Simulation summary

Task: estimate the HSE06@PBE result for an ultrathin sheet of SnGeSSe (ε = +2% along the shortest lattice translation, zero transverse strain).
Answer: calculated minimum direct energy gap 1.619 eV